[PBEsol, harmonic] ZnMn4N5 (I4/m): lowest non-acoustic phonon frequency at Γ using the PBEsol functional (negative values denote imaginary modes) = 98 1/cm, PBEsol wavenumber of the highest mode at q = 0 with no LO-TO correction = 569 1/cm, minimum phonon wavenumber over wave vectors that double the unit cell (DFT-PBEsol, negative when imaginary) = 63 1/cm, PBEsol minimum phonon frequency ω_min (negative if imaginary, otherwise set to 0) = 0 1/cm, upper edge of the PBEsol phonon spectrum = 603 1/cm, ⟨ω_ph⟩ from PBEsol = 304 1/cm